Relaxed structures from a DFT study of randomly placed Ni atoms on Al sites in Al (Fm-3m); 2.9 per 100 lattice sites

They can include metastable forms, forms that only their symmetry keeps from distorting, and reference structures, such as a clean host or a free molecule. Many lattices were held, and may come from another functional. Learned potentials proposed many of the starting structures, and made any amorphous part.

A periodic cell (202 Al and 6 Ni atoms), relaxed in PBEsol with the lattice free:
208
Lattice="3.983 -9.9816 10.0387 3.9641 -7.9703 -12.0236 13.9269 5.9919 0.0081" pbc="T T T"
Al 6.159 -8.071 -10.105
Al 7.952 -5.989 -10.088
Al 11.857 -6.019 -10.028
Al 13.952 -4.068 -10.035
Al 9.932 -4.005 -10.047
Al 17.888 -4.018 -10.04
Al 15.915 -1.991 -10.027
Al 5.997 -9.962 -8.086
Al 9.882 -9.948 -8.083
Al 11.905 -7.97 -8.052
Al 9.899 -6.01 -8.054
Al 13.963 -5.971 -8.067
Al 17.87 -5.953 -8.092
Al 15.916 -4.034 -8.086
Al 3.994 -7.996 -8.047
Al 7.947 -8.026 -8.038
Al 5.985 -6.021 -8.042
Al 7.946 -3.984 -8.006
Al 11.939 -4 -8.03
Al 13.945 -2.007 -8.009
Al 15.92 0.001 -8.015
Al 9.922 -11.953 -6.026
Al 5.959 -11.949 -6.046
Al 7.94 -9.964 -5.991
Al 11.923 -9.968 -6.029
Al 5.946 -7.969 -6.018
Al 9.931 -7.98 -6.031
Al 13.918 -7.961 -6.039
Al 17.892 -7.96 -6.03
Al 7.946 -5.967 -6.006
Al 11.929 -5.969 -6.025
Al 15.909 -5.977 -6.005
Al 5.927 -3.99 -5.982
Al 9.942 -3.971 -6
Al 13.942 -3.969 -6.017
Al 17.88 -3.978 -6.037
Al 7.935 -1.98 -5.973
Al 11.947 -1.969 -5.987
Al 15.919 -1.94 -5.973
Al 3.925 -5.978 -5.943
Al 1.997 -4.025 -5.931
Al 13.982 0.016 -5.936
Al 9.943 -13.973 -3.985
Al 7.937 -11.97 -4.008
Al 11.936 -11.973 -4.004
Al 15.912 -11.963 -3.999
Al 5.942 -9.954 -4.006
Al 9.941 -9.974 -3.997
Al 13.916 -9.97 -4.011
Al 17.9 -9.983 -3.995
Al 7.95 -7.958 -4
Al 11.927 -7.967 -4.004
Al 15.908 -7.976 -4.002
Al 19.894 -7.985 -4.006
Al 3.909 -7.923 -4.015
Al 5.964 -5.954 -3.982
Al 9.946 -5.959 -4.006
Al 13.912 -5.966 -4.001
Al 17.904 -5.983 -4.002
Al 3.917 -4.001 -3.959
Al 7.92 -3.958 -3.978
Al 15.914 -3.984 -4.006
Al 11.937 -3.943 -3.991
Al 9.907 -1.957 -3.959
Al 13.979 -1.911 -3.993
Al 11.898 0.018 -3.98
Ni 15.909 0.073 -3.975
Al 14.017 1.964 -3.966
Al 5.889 -1.988 -3.928
Al 7.897 0.045 -3.868
Al 3.896 -6.001 -2.07
Ni 3.95 -2.098 -2.112
Al 9.995 -16.033 -1.987
Al 15.906 -14.055 -2.034
Al 7.96 -13.985 -1.992
Al 11.943 -13.942 -2
Al 5.964 -11.973 -1.991
Al 9.938 -11.964 -1.989
Al 13.943 -11.985 -2.006
Al 17.899 -12.027 -1.98
Al 7.941 -9.972 -1.989
Al 11.937 -9.97 -1.985
Al 15.918 -9.985 -1.988
Al 19.905 -9.995 -1.984
Al 5.941 -7.958 -2.003
Al 9.942 -7.961 -1.993
Al 13.92 -7.978 -1.985
Al 17.906 -7.985 -1.989
Al 7.935 -5.95 -1.988
Al 11.927 -5.96 -1.982
Al 15.909 -5.975 -1.99
Al 9.926 -3.96 -1.983
Al 17.886 -3.968 -2
Al 2.047 -3.948 -1.994
Al 5.859 -3.919 -1.981
Al 13.926 -3.949 -1.999
Al 11.941 -1.929 -1.982
Al 15.903 -1.936 -2.037
Al 14 0.041 -2.025
Al 9.891 0.078 -1.965
Al 11.977 1.987 -2.008
Al 13.972 3.979 -1.951
Al 7.894 -1.983 -1.945
Al 5.804 -0.051 -1.931
Al 7.91 0.053 -0.066
Al 5.958 1.943 -0.063
Al 8.008 -16.014 -0.004
Al 9.956 -13.981 0.008
Al 7.955 -11.982 0.023
Al 11.943 -11.967 0.022
Al 15.924 -12.002 0.013
Al 5.96 -9.972 0.019
Al 9.942 -9.962 0.022
Al 13.934 -9.982 0.029
Al 17.903 -9.985 0.024
Al 3.959 -7.968 -0.009
Al 7.947 -7.969 0.013
Al 11.931 -7.965 0.027
Al 15.918 -7.976 0.032
Al 19.901 -7.992 0.03
Al 5.939 -5.958 -0.003
Al 9.925 -5.958 0.025
Al 13.919 -5.966 0.024
Al 17.9 -5.983 0.028
Al 3.966 -4.039 -0.036
Al 11.931 -3.958 0.016
Al 15.901 -3.963 0.013
Al 7.869 -3.924 0.011
Al 2.389 -1.911 -0.009
Al 5.562 -1.9 -0.034
Al 9.938 -1.934 0.01
Al 13.917 -1.943 0.015
Al 0.069 -0.085 0.015
Al 15.909 0.038 0.042
Ni 4.011 0.2 -0.011
Al 9.934 1.989 0.003
Al 11.946 0.112 0.062
Al 13.972 2.037 0.051
Al 11.945 3.885 0.069
Al 7.912 -1.93 1.948
Al 5.786 -0.074 1.892
Al 7.951 -14.004 2.032
Al 5.965 -11.991 2.035
Al 9.939 -11.979 2.034
Al 13.924 -11.975 2.042
Al 7.959 -9.978 2.028
Al 11.93 -9.97 2.037
Al 15.923 -9.988 2.05
Al 5.97 -7.981 2.025
Al 9.933 -7.961 2.034
Al 13.928 -7.973 2.042
Al 3.979 -5.998 2.015
Al 7.929 -5.955 2.016
Al 11.928 -5.971 2.032
Al 15.922 -5.977 2.043
Al 9.928 -3.974 2.017
Al 13.926 -3.979 2.03
Al 17.9 -3.979 2.036
Al 2.097 -3.88 1.953
Al 5.876 -3.875 1.958
Al 11.937 -1.99 2.015
Al 15.904 -1.974 2.029
Al 9.987 0.085 1.984
Al 13.884 0.087 2.006
Al 17.912 -7.999 2.056
Ni 3.996 -2.026 2.102
Ni 11.916 1.999 2.056
Al 11.937 0.061 3.945
Al 7.945 -11.99 4.024
Al 5.976 -9.985 4.045
Al 3.982 -7.984 4.037
Al 7.969 -7.978 4.046
Al 11.918 -7.982 4.043
Al 5.96 -5.955 4.008
Al 7.929 -3.963 3.988
Al 11.941 -3.991 4.034
Al 3.978 -3.937 3.959
Al 9.947 -1.97 3.983
Al 13.921 -1.98 4.02
Al 15.907 0.045 3.985
Al 9.947 -9.973 4.074
Al 13.894 -9.965 4.079
Al 15.928 -7.993 4.069
Al 9.95 -5.988 4.058
Al 13.916 -5.988 4.055
Al 17.926 -6.003 4.072
Al 15.923 -3.991 4.051
Al 3.982 -5.997 6.017
Al 7.976 -5.995 6.038
Al 9.959 -4.007 6.023
Al 13.926 -4.018 6.048
Al 11.935 -1.99 6.006
Al 15.922 -2.001 6.031
Al 6.038 -11.948 6.108
Al 7.972 -10.006 6.054
Al 5.996 -8.01 6.061
Al 13.857 -7.987 6.106
Al 11.925 -6.049 6.104
Al 15.923 -6.015 6.066
Al 17.946 -4.014 6.084
Al 9.972 -8.016 6.153
Al 6.17 -10.072 8.119
Al 4.026 -8.042 8.055
Al 7.944 -7.996 8.082
Ni 11.886 -8.016 8.059
Al 9.996 -6.059 8.053
Al 13.887 -6.068 8.061
Al 15.93 -4.036 8.069

A periodic cell (202 Al and 6 Ni atoms), relaxed in PBEsol with the lattice free:
208
Lattice="4.0577 -7.9495 -11.9676 -11.9587 4.0585 -7.9626 7.9537 11.9551 -4.0638" pbc="T T T"
Al -1.884 4.047 -21.996
Al 0.073 6.046 -22.01
Al -5.89 -1.912 -19.953
Al -3.902 0.083 -19.973
Al -1.879 2.062 -20.006
Al 0.097 4.031 -20.027
Al -3.918 4.072 -19.973
Al 2.064 6.043 -20.027
Al -1.927 6.055 -19.984
Al 0.059 8.056 -19.998
Al -5.881 -3.913 -17.957
Al -3.897 -1.94 -17.975
Al 2.041 0.049 -17.955
Al -5.908 0.087 -17.953
Al -1.908 0.061 -17.983
Al 4.029 2.037 -18.016
Al -3.913 2.075 -17.973
Al 0.064 2.053 -17.992
Al 6.014 4.031 -18.025
Al -1.92 4.07 -17.976
Al 2.048 4.055 -17.998
Al 4.015 6.045 -17.993
Al -3.94 6.063 -17.965
Al 0.067 6.066 -17.986
Al -1.939 8.052 -17.99
Al 2.048 8.055 -18.013
Al 0.066 10.044 -17.973
Al -7.905 -1.905 -17.935
Al 0.054 -3.962 -15.997
Al -3.904 -3.933 -15.965
Al 2.05 -1.982 -15.993
Al -1.943 -1.938 -15.956
Al 4.036 0.038 -15.992
Al -3.923 0.068 -15.969
Al 0.04 0.051 -15.962
Al 6.026 2.03 -16.015
Al -1.947 2.059 -15.958
Al 2.035 2.051 -15.982
Al 8.019 4.021 -16.026
Al -3.939 4.065 -15.959
Al 0.046 4.076 -15.971
Al 4.013 4.052 -15.998
Al 5.992 6.038 -16.009
Al -5.941 6.069 -15.959
Al -1.931 6.078 -15.967
Al -3.95 8.067 -15.977
Al -1.95 10.035 -16.018
Al -5.898 -1.907 -15.932
Al -7.912 0.087 -15.928
Al -5.92 2.063 -15.94
Al 2.006 6.096 -15.942
Al 3.93 8.024 -15.937
Al 0.096 8.07 -15.937
Al 2.044 10.052 -15.942
Al 0.06 -5.934 -13.973
Al 2.053 -3.963 -14.002
Al 4.041 -1.972 -14.002
Al 0.03 -1.949 -13.967
Al 2.032 0.036 -13.982
Al 6.036 0.023 -14.002
Al 0.008 2.041 -13.965
Al 4.02 2.035 -13.995
Al 8.028 2.01 -14.012
Al 1.998 4.043 -13.982
Al 6.006 4.031 -14.01
Al 10.015 4 -14.028
Al -1.96 4.054 -13.959
Al 8 6.014 -14.019
Al -3.927 6.081 -13.951
Al 3.941 6.075 -14.004
Al 0.052 6.156 -13.968
Al 5.993 8.038 -14.037
Al -5.925 8.058 -13.958
Al -1.977 8.104 -13.982
Ni 1.982 8.118 -14.044
Al 0.035 9.984 -13.965
Al 3.933 10.042 -14.033
Al -1.953 11.963 -13.952
Al -1.967 -3.909 -13.932
Al -3.964 -1.888 -13.867
Al -2.017 0.044 -13.904
Al -9.92 0.083 -13.935
Al -5.886 0.061 -13.878
Al -3.944 2.014 -13.917
Al -7.919 2.067 -13.934
Al -5.921 4.05 -13.949
Al -3.911 10.026 -13.943
Al 1.96 6.138 -12.052
Al 3.945 8.03 -12.095
Al 1.983 9.913 -12.087
Ni -1.951 10.049 -12.115
Al 2.042 -5.938 -11.974
Al 4.048 -3.965 -11.985
Al 0.034 -3.927 -11.965
Al 2.036 -1.963 -11.976
Al 6.042 -1.979 -12.002
Al 0.029 0.036 -11.978
Al 4.024 0.024 -11.993
Al -5.884 1.992 -11.961
Al -2.047 1.979 -11.957
Al 2.014 2.034 -11.991
Al 6.012 2.021 -11.998
Al -7.925 4.044 -11.952
Al 8.011 4.004 -12.009
Al 0.007 4.063 -11.983
Al 3.984 4.052 -12.009
Al 5.979 6.032 -12.031
Al 10.002 5.998 -12.029
Al -5.918 6.065 -11.961
Al 7.981 8.012 -12.038
Al -0.134 8.081 -11.98
Al -5.948 10.021 -11.987
Al -3.919 11.966 -12.015
Al 0.026 11.965 -12.048
Al -1.994 14.035 -12.049
Al -2.055 -1.889 -11.93
Ni -4.021 0.031 -11.859
Al -7.945 0.062 -11.895
Al -9.935 2.082 -11.949
Al -3.959 4.059 -11.946
Al -1.966 6.051 -11.941
Al -3.777 8.089 -11.932
Al -0.188 9.94 -10.121
Al -3.759 9.96 -10.091
Al 3.959 10.012 -10.067
Al -1.957 12.007 -10.116
Al 1.946 11.993 -10.117
Al 0.054 13.978 -10.131
Al 2.043 -3.95 -9.966
Al 4.032 -1.97 -9.98
Al 0.012 -1.928 -9.972
Al 2.009 0.043 -9.967
Al 6.02 0.011 -9.996
Al -2.054 0.053 -9.987
Al -4.004 1.992 -9.957
Al -0.004 2.009 -10.013
Al 3.995 2.024 -9.99
Al -1.991 3.964 -9.964
Al 1.979 4.032 -9.989
Al 5.993 4.015 -10.012
Al -9.938 4.059 -9.989
Al -7.948 6.029 -9.984
Al 3.972 6.028 -10.031
Al 7.993 5.997 -10.035
Al -3.912 6.061 -9.995
Al -0.043 6.078 -10.019
Ni -1.99 7.93 -9.962
Al 1.968 8.031 -10.02
Al 5.973 8.006 -10.042
Al -5.938 8.056 -10.021
Al -7.972 10.031 -10.006
Al -5.925 0.099 -9.928
Al -7.874 2.025 -9.898
Al -5.938 3.972 -9.939
Al -3.907 8.022 -8.081
Al -0.079 8.018 -8.088
Al 1.939 9.993 -8.074
Al 5.979 9.997 -8.064
Al -0.026 11.978 -8.095
Al 3.964 12 -8.09
Al 2.017 -1.953 -7.964
Al -1.997 -1.923 -7.982
Al 4.006 0.02 -7.978
Al -4.026 0.081 -7.957
Ni -5.901 2.006 -8.028
Al -7.895 3.992 -7.996
Al -4.001 3.959 -8.003
Al -0.01 3.973 -7.962
Al 3.987 3.998 -7.989
Al -1.983 6.026 -8.046
Al 1.961 6.007 -8.02
Al 5.99 5.994 -8.029
Al -5.938 6.054 -8.029
Al 3.975 8 -8.039
Al 7.992 7.962 -8.024
Al -1.989 9.968 -8.039
Al 1.955 13.966 -8.048
Al 0.012 0.08 -7.925
Al -1.927 2.002 -7.937
Al 1.949 2.022 -7.946
Al -4.069 2.014 -6.053
Al -5.968 3.977 -6.064
Al 7.986 9.949 -6.06
Al 3.967 9.987 -6.073
Al 5.969 11.977 -6.087
Al 0.022 -1.989 -5.972
Al -1.956 0.083 -6
Al 1.967 0.061 -5.994
Ni -0.004 2.015 -6.002
Al 4.03 1.994 -6.001
Al -1.963 3.948 -6.022
Al 1.939 3.953 -6.018
Al -3.982 5.99 -6.038
Al -0.021 6.027 -6.039
Al 3.984 5.98 -6.027
Al 1.971 7.993 -6.044
Al 5.997 7.961 -6.034
Al 0.007 0.074 -4.061
Al -1.96 2.015 -4.068
Al 1.962 1.997 -4.067
Al -0.007 3.941 -4.082
Al 5.97 9.956 -4.066
Al 3.986 3.973 -4.032
Al 1.976 5.968 -4.045
Al 3.974 7.974 -4.05
Al -0.005 1.997 -2.005
Al 1.987 3.972 -2.046
Al 0.003 -0.001 -0.013

A periodic cell (202 Al and 6 Ni atoms), relaxed in PBEsol with the lattice free:
208
Lattice="0.0034 7.9712 11.9703 0.0023 -11.9685 7.988 15.9678 0.0001 0.0046" pbc="T T T"
Al 0.034 -0.026 0.036
Al 7.958 -0.01 0.01
Al 12.001 -0.009 0.011
Al 3.962 -0.051 0.052
Ni 4.039 -2.007 1.94
Al 8.004 -2.004 1.986
Al 5.914 -0.059 1.998
Al 9.998 -0.005 2.001
Al 12.034 -2.001 2.051
Al 15.925 -1.995 2.098
Al 2.043 -0.221 2.074
Al 13.999 -0.068 2.071
Al 3.917 -3.792 3.928
Al 5.977 -1.999 3.946
Al 3.918 -0.199 3.927
Al 5.948 -5.951 3.993
Al 1.983 -5.939 3.967
Al 7.97 -3.99 3.984
Al 12.041 -3.965 3.986
Al 0.005 -3.912 3.974
Al 9.967 -2.002 3.996
Ni 13.935 -2.022 3.992
Al 0.021 -0.098 3.985
Al 7.966 -0.005 3.984
Al 12.034 -0.049 3.998
Al 2.007 1.937 3.966
Al 5.942 1.961 3.97
Al 9.987 1.982 3.994
Al 14.002 2.007 3.993
Ni 1.931 -1.993 4.067
Al 1.977 -8.022 5.923
Al 0.006 -5.974 5.934
Al 1.978 -3.919 5.908
Al 14.007 -3.938 5.907
Al 0.003 -2.004 5.892
Al 12.037 -1.998 5.935
Al 1.987 -0.082 5.92
Al 14.002 -0.076 5.913
Al 0.024 1.966 5.944
Al 3.96 1.957 5.948
Al 5.964 -7.975 5.991
Al 9.996 -7.97 5.994
Al 13.998 -7.997 6.013
Al 3.957 -5.955 5.951
Al 7.971 -5.976 6.002
Al 12.022 -5.985 5.978
Al 5.95 -3.97 5.969
Al 10.003 -3.993 5.98
Al 3.939 -2 5.992
Al 7.974 -1.993 5.995
Al 5.957 -0.027 5.964
Al 9.999 -0.01 5.982
Al 7.973 1.977 5.991
Al 12.004 1.969 5.985
Al 9.983 3.977 5.993
Al 1.987 -5.982 7.932
Al 0.001 -0.024 7.95
Al 2.003 -10.013 8.027
Al 5.945 -9.985 7.992
Al 9.991 -9.973 7.988
Al 14.011 -9.988 8
Al 0.034 -7.989 7.98
Al 3.964 -7.976 7.972
Al 7.977 -7.981 7.983
Al 11.99 -7.982 7.99
Al 5.959 -5.987 7.98
Al 9.992 -5.991 7.976
Al 14.01 -5.978 7.977
Al 0.02 -3.983 7.959
Al 3.966 -4.001 7.984
Al 7.975 -3.997 7.984
Al 12.002 -3.981 7.968
Al 1.981 -2.003 8.017
Al 5.973 -1.996 7.991
Al 9.996 -1.993 7.981
Al 13.992 -2.005 7.998
Al 3.973 -0.005 7.98
Al 7.988 0.002 7.982
Al 12 -0.015 7.965
Al 1.985 1.99 7.968
Al 5.977 1.987 7.977
Al 9.993 1.984 7.984
Al 13.993 1.976 7.965
Al 0.017 3.987 7.97
Al 3.979 3.99 7.961
Al 7.973 3.983 7.99
Al 11.991 3.976 7.992
Al 3.975 5.993 9.945
Al 0.037 -10.016 10.009
Al 3.963 -9.984 9.999
Al 7.964 -9.981 9.965
Al 12.005 -9.988 9.979
Al 5.959 -7.978 9.981
Al 9.98 -7.99 9.974
Al 14.011 -7.975 9.979
Al 1.999 -7.947 10.014
Al 0.06 -5.989 10.028
Al 3.935 -5.995 10.027
Al 7.981 -5.995 9.974
Al 11.986 -5.987 9.976
Al 1.986 -4.042 10.023
Al 5.961 -4.007 9.991
Al 9.992 -3.99 9.981
Al 14.006 -3.999 10.006
Al 3.973 -2.013 9.994
Al 7.981 -2.002 9.978
Al 12.008 -1.986 10.001
Al 15.968 -2 10.015
Al 1.98 0.012 9.998
Al 5.985 -0.004 9.979
Al 10 -0.005 9.985
Al 13.985 -0.002 9.974
Al 3.992 2.004 9.993
Al 7.981 2 9.99
Al 11.994 1.977 10.001
Al 15.966 1.988 10.016
Al 2.002 3.979 10
Al 5.968 3.999 9.996
Al 9.99 3.976 9.988
Al 13.988 3.967 9.993
Al 0.028 5.991 9.976
Al 7.969 5.977 9.984
Al 11.993 5.975 9.976
Ni 1.996 -6.025 11.938
Al 7.975 -7.999 11.97
Al 11.988 -7.989 11.969
Al 0.068 -7.94 11.969
Al 3.934 -7.945 11.972
Al 5.989 -5.984 11.979
Al 9.984 -5.981 11.977
Al 13.979 -5.984 11.983
Al 0.071 -4.025 11.994
Al 3.907 -4.036 11.987
Al 7.982 -3.991 11.982
Al 12.005 -3.98 11.996
Al 1.978 -1.967 11.968
Al 5.957 -2.008 11.988
Al 10.001 -1.99 11.979
Al 3.976 -0.003 11.994
Al 7.979 0.003 11.97
Al 12.054 0.001 12.036
Al 1.984 2.017 12.043
Al 5.967 2.015 11.998
Al 10.009 1.988 11.986
Al 0.014 4.005 12.041
Al 3.974 4.041 12.038
Al 7.973 3.989 11.983
Al 12.013 3.974 12.008
Al 2.036 5.981 11.974
Al 5.93 5.975 12.014
Al 9.998 5.967 11.973
Al 13.996 5.984 11.96
Al 14.013 -1.955 12.055
Al 15.935 -0.004 12.07
Al 13.999 1.948 12.061
Al 1.998 -7.954 13.916
Al 0.09 -5.974 13.922
Al 3.906 -5.971 13.923
Al 5.958 -7.986 13.958
Al 14.011 -7.974 13.968
Al 7.981 -5.983 13.974
Al 11.995 -5.985 13.978
Al 1.988 -3.969 13.978
Al 5.943 -3.998 13.976
Al 9.992 -3.984 13.977
Al 14.027 -4.01 13.978
Al 0.029 -1.966 14.01
Al 3.918 -2.011 14.017
Al 7.98 -2.006 13.976
Al 12.041 -1.955 13.977
Al 2.011 -0.043 14.031
Al 5.966 -0.004 13.988
Al 9.977 0.003 13.973
Ni 14.068 -0.012 14.009
Al 3.965 2.007 14.002
Al 7.98 2.005 13.963
Al 12.055 1.957 13.987
Al 15.948 1.973 14.015
Al 5.932 4.044 13.973
Al 10.015 3.979 13.973
Al 13.995 4.051 14.047
Al 2.038 4.202 14.05
Al 0.072 -3.924 15.945
Ni 1.924 -1.937 15.924
Al 13.978 -1.934 15.904
Al 0.008 -0.042 15.922
Al 12.038 -0.003 15.93
Al 14 1.905 15.92
Al 1.996 -6.001 15.981
Al 5.956 -5.978 15.954
Al 9.982 -5.988 15.982
Al 14.018 -5.982 15.971
Al 7.976 -3.989 15.974
Al 12.008 -3.972 15.959
Al 3.909 -3.945 15.956
Al 5.989 -2.006 15.973
Al 9.997 -1.989 15.965
Al 3.938 -0.049 15.975
Al 7.981 0.008 15.982
Al 10.014 1.985 15.966
Al 14.016 -3.961 17.946
Al 1.997 -3.945 17.928
Al 0.054 -1.992 17.892
Al 3.931 -2.003 17.915
Al 5.95 -3.996 17.972
Al 9.991 -3.986 17.968
Al 7.975 -2.001 17.973
Al 12 -1.984 17.955
